Computed values

DD-PBE0 run on N_O in low-density a-InGaZnO₄ (5.53 g/cm³), oxygen site, original nearest neighbors: Zn 1.96 Å, In 2.05 Å, In 2.07 Å (remark: a learned potential made the glass; not checked against measurements, and a related check on crystals missed; a single hole may be bound too weakly; one site in one model; includes a lasting rearrangement of the glass) finished: effective U parameter (correlation energy) = 1.01 eV
TASK run on unsaturated bond on a Si atom bonded to three C atoms, close to the interface of SiO₂ on 4H-SiC(112̄0), depth 0.8 Å in 4H-SiC, interface 2 (remark: one site in one model; the same calculation in HSE06 failed its lab check) finished: effective correlation energy U_eff at charge state 0 = 1.42 eV
HSE06 run on near-interfacial V_Si center in a SiO₂-on-Si(110) stack, site with 4 bonded Si neighbours, 4.7 Å into Si from interface 1 (remark: one site in one model; a nearby site is lower; a lower state of another sort isn't counted; this method missed its lab check) finished: effective correlation energy U_eff at charge state +1 = 0.07 eV, effective correlation energy U_eff at charge state 0 = 0.91 eV
DD-PBE0 run on interstitial O in amorphous In-Ga-Zn oxide (In:Ga:Zn = 2:1:1), at a site where it rests at charge 0 as a peroxide ion, with O bonded to Ga at 1.87 Å, In at 2.22 Å, and O bonded to Zn at 2.12 Å, In at 2.13 Å, In at 2.50 Å (remark: a learned potential made the glass; not checked against measurements, and a related check on crystals missed; a single hole may be bound too weakly; one site in one model; includes a lasting rearrangement of the glass) finished: effective U parameter (correlation energy) = -0.62 eV